HO$_6$RbRu$_2$ (Cm, No. 8)
functional: a study of an altermagnet's splitting in HSE06 (with r2SCAN+rVV10's k-mesh correction)
mean altermagnetic splitting in HSE06: 0.102 eV

CaLiSb (F-43m, No. 216)
functional: r2SCAN
volume: 24.7 Å³ per atom

BiNaSe$_2$ (R-3m, No. 166)
functional: r2SCAN+rVV10
volume: 26.3 Å³ per atom

Mg4PdO5 (C2/m)
functional: PBE
density: 4.65 g/cm³
energy above competing phases: 79 meV/atom
cohesive energy: 4.69 eV/atom

LaRbTe$_4$ (P4/nbm, No. 125)
functional: r2SCAN+rVV10
volume: 37.2 Å³ per atom

Ba$_2$CuFeS$_4$ (P-1, No. 2)
functional: r2SCAN
energy of formation: -1.41 eV per atom

Ag$_2$S (Cmcm, No. 63)
functional: r2SCAN+rVV10
net moment: 0.00 μB per atom

Bi$_2$Cl$_{13}$Mn$_2$Tl$_3$ (P1, No. 1)
functional: r2SCAN
theoretical band gap: 2.75 eV

EuTl$_3$ (P6$_3$/mmc, No. 194)
functional: r2SCAN
density: 10.20 g/cm³
energy above competing phases: 94 meV/atom
cohesive energy: 2.36 eV/atom
states at Fermi level: 0.53 per eV per atom

CdNi$_4$Sc$_5$ (P4/mmm, No. 123)
functional: r2SCAN
energy of formation: -0.43 eV per atom

BiGdNb$_2$O$_8$ (C2, No. 5)
functional: r2SCAN
bulk modulus: 138 GPa

In$_3$Mg$_2$Ni$_4$ (R-3m, No. 166)
functional: r2SCAN
energy of formation: -0.20 eV per atom